[PET-OMAD-S+D3(BJ) (machine-learned potential)] tellurium disulfide (R-3m, no. 166), under biaxial strain of -2% in the (0001) plane (remark: doubtful: it relaxed to a cell whose proportions differ from the given one's by over 8%): atomic volume = 22.0 Å³/atom